At the LDA level, MnGaSn in I4mm (remark: not the ground state) shows a largest local spin magnetic moment μ_spin of 0.000 μB. According to LDA, sodium manganese tin sulfide (Na₂MnSnS₄) in I-4, tetragonal (on the lattice of Na2MnSnSe4) has a largest local spin magnetic moment μ_spin of 4.010 μB. According to HSE06, VCrPt₄ intermetallic in Pmmm, orthorhombic (+3% uniaxial strain along [010]) (remark: doubtful: the cells may be in different spin or electronic states, so their differences needn't come from the stated change) has a largest local spin magnetic moment μ_spin of 3.578 μB, an elastic strain energy of 1.225 meV per atom and a uniaxial tensile stress (negative in compression) of 2.683 GPa. According to r2SCAN, Cs₂KCuF₆ double perovskite (-1.6% biaxial strain in the (111) plane) has a largest local spin magnetic moment μ_spin of 1.228 μB, an elastic strain energy of 1.890 meV per atom and an average in-plane stress (σ_xx + σ_yy)/2 (tensile > 0) of -1.073 GPa.